Computed values

With r2SCAN with HSE06 band edges, we obtain for a ZrNi3/AlGaN2(0001) stack (remark: this method failed its lab check) an electron barrier height of 1.60 eV and a hole barrier height of 2.59 eV.
Calculations on 1L-GeSe/Ta2Se with r2SCAN+rVV10 yield a rigid work of separation of 0.370 J m-2, an interlayer spacing at the contact of 3.263 Å, a work function Φ of the contact of 3.780 eV and a VL shift on addition of the two-dimensional layer of 0.176 eV.
With DFT-r2SCAN, we obtain for an IrSn/HfO2 gate stack (remark: a learned potential made the glass) a work function of the separated electrode of 4.422 eV and an unrelaxed work of adhesion of 0.508 J m-2.
Calculations on Ti(0001)/CaF2(111) with r2SCAN+rVV10 yield a metal–substrate distance of 2.29 Å.
With r2SCAN+rVV10, we obtain for a cubic HfO2(111)/RbErS2(0001) junction a W_sep of 0.20 J m-2, a shortest interatomic distance across the interface of 2.96 Å and an interfacial dipole shift of 1.19 eV.
Calculations on Rb2Se(111) with a Ba5Ta4O15(0001) overlayer with r2SCAN+rVV10 with HSE06 band edges yield a band offset VBM(Ba5Ta4O15) − VBM(Rb2Se) of -2.07 eV and a band offset CBM(Ba5Ta4O15) − CBM(Rb2Se) of -0.36 eV.
Calculations on TiAl(101) on TiSi-ended Ti5Si3(10−11) (Mn5Si3 structure) with r2SCAN+rVV10 yield a W_sep of 3.13 J m-2, a work of adhesion (capped at twice the metal surface energy) of 3.13 J m-2, a contact angle θ of 58 degrees and a metal–substrate distance of 1.80 Å.
With r2SCAN+rVV10, we obtain for a V3Ge(100)/hexagonal NbN(10-10) junction a W_sep of 3.14 J m-2, a shortest interatomic distance across the interface of 1.97 Å and a work function difference (V3Ge minus NbN) of -1.91 eV.
Calculations on CaBr2(100) with a LuTaO4(11-1) overlayer with r2SCAN+rVV10 with HSE06 band edges yield a band offset VBM(LuTaO4) − VBM(CaBr2) of -1.08 eV and a band offset CBM(LuTaO4) − CBM(CaBr2) of -1.26 eV.
Calculations on Pt2Si(001)/Si(001) interface with Al substituted for Si (1.69×10¹⁴ per cm²) with DFT-HSE06 (remark: an idealized interface; the same calculation in r2SCAN failed its lab check) yield an electron injection barrier at the contact of 0.53 eV and a φB,p of 0.62 eV.
Calculations on La3In on diamond(111) with DFT-r2SCAN yield an energy per unit interface area of 2.41 J m-2.
Calculations on a HfGe/SiGe(001) stack with DFT-r2SCAN yield an energy per unit interface area of 1.36 J m-2.
Calculations on a ScAs(100)/InGaSb2(001) [zincblende (100)] stack with r2SCAN+rVV10 with HSE06 band edges (remark: this method failed a lab check: a barrier's change between two metals on one substrate) yield an electron barrier height of 0.24 eV and a hole barrier height of -0.13 eV.
Calculations on CoSi on Si(111), with segregated P with DFT-r2SCAN yield an energy per unit interface area of 1.37 J m-2.
With r2SCAN+rVV10 with HSE06 band edges, we obtain for P21/m PbTi3O7(100) on F-43m LuNiSb(110) a band offset VBM(PbTi3O7) − VBM(LuNiSb) of -2.80 eV and a band offset CBM(PbTi3O7) − CBM(LuNiSb) of 0.14 eV.
Calculations on Pm-3m ErMg(110) on P-4m2 CdZnTe2(100) [zincblende (110)] with r2SCAN+rVV10 with HSE06 band edges (remark: this method failed a lab check: a barrier's change between two metals on one substrate; 4f levels left out) yield an electron barrier height of 0.34 eV and a hole barrier height of 1.19 eV.
Calculations on 1L-SnS2/PtTe2 with r2SCAN+rVV10 with HSE06 band edges (remark: this method failed a lab check: a barrier's change between two contacts, against spectra) yield an electron barrier height of 0.23 eV and a hole barrier height of 2.233 eV.
With r2SCAN+rVV10, we obtain for a NbB(111)/Ta3N5(001) junction a shortest interatomic distance across the interface of 1.51 Å and an interfacial dipole shift of 0.86 eV.
With r2SCAN+rVV10 with HSE06 band edges, we obtain for monolayer PtS2 stacked on monolayer WSe2 a band offset CBM(PtS2) − CBM(WSe2) of -0.723 eV.
With r2SCAN with HSE06 band edges, we obtain for an ErPt2/Si(001) stack (remark: this method failed its lab check; 4f levels left out) an electron barrier height of 0.62 eV and a hole barrier height of 0.50 eV.
Calculations on a Nb5Se4(100)/KBr(100) junction with r2SCAN+rVV10 yield a shortest interatomic distance across the interface of 2.93 Å and an interfacial dipole shift of 1.28 eV.
With r2SCAN+rVV10 with HSE06 band edges, we obtain for a Sn(100)/LaBO3(011) stack (remark: this method failed a lab check: a barrier's change between two metals on one substrate) an electron barrier height of 3.68 eV and a hole barrier height of 3.06 eV.
Calculations on a Nb3B4(001)/CaSc2O4(001) junction with r2SCAN+rVV10 yield a shortest interatomic distance across the interface of 2.13 Å and an interfacial dipole shift of 1.57 eV.
Calculations on a VNi3(001)/WO3(001) junction with r2SCAN+rVV10 yield a shortest interatomic distance across the interface of 1.92 Å and an interfacial dipole shift of -1.62 eV.
With r2SCAN+rVV10, we obtain for a PdCoO2(0001)/KLaTe2(10-14) junction (remark: this method failed a lab check: work of separation) a W_sep of 2.37 J m-2.
Calculations on PtSSe on MoSe2 with r2SCAN+rVV10 with HSE06 band edges yield a band offset CBM(PtSSe) − CBM(MoSe2) of -0.038 eV.
With r2SCAN+rVV10, we obtain for a BAs(111)A/BeS(111)B junction, lattice match 2 a W_sep of 2.70 J m-2, a shortest interatomic distance across the interface of 1.99 Å and a potential step due to the interface dipole of 0.77 eV.
Calculations on the β-(In0.25Ga0.75)2O3–β-(In0.125Ga0.875)2O3 heterointerface, coherently strained to (001)-oriented β-(In0.25Ga0.75)2O3 with a dielectric-dependent hybrid+SOC yield a band offset CBM(β-(In0.125Ga0.875)2O3) − CBM(β-(In0.25Ga0.75)2O3) of 0.068 eV, a calculated band gap of β-(In0.25Ga0.75)2O3 of 4.404 eV and a calculated band gap of β-(In0.125Ga0.875)2O3 of 4.500 eV.
With DFT-r2SCAN, we obtain for Cu in Ti a sensitivity of stacking-fault energy to solute concentration of -7.668 mJ/m² per at.%, a solute-free stacking fault energy of 349.498 mJ/m² and a solute-induced volume change ΔV per solute atom of -6.512 Å^3.
With r2SCAN+rVV10 with HSE06 band edges, we obtain for ferroelectric orthorhombic ZrO2(100) with a ScAlN2(010) [wurtzite (10-10)] overlayer a band offset VBM(ScAlN2) − VBM(ZrO2) of 1.90 eV and a band offset CBM(ScAlN2) − CBM(ZrO2) of 0.61 eV.
Calculations on P212121 Ag2GeO3(001) on P21/m TiS3(10-1) with r2SCAN+rVV10 yield a W_sep of 0.93 J m-2, a shortest interatomic distance across the interface of 1.91 Å and an interfacial dipole shift of 0.80 eV.
With DFT-r2SCAN, we obtain for NiSi0.5Ge0.5(10-1)/Si0.5Ge0.5(111), H interstitial at the interface (1.88×10¹⁴ per cm²) (remark: an idealized interface; this method failed its lab check) a ΔE (interstitial in Si0.5Ge0.5 interior minus main interface site) of 1.54 eV, a relative energy of the interface interstitial (main interface site as zero) of 0.00 eV, a site energy w.r.t. the main interface site (substituting for Ge, 1st NiSi0.5Ge0.5 atomic layer) of -0.09 eV and a ΔE (interstitial in NiSi0.5Ge0.5 interior minus main interface site) of 0.71 eV.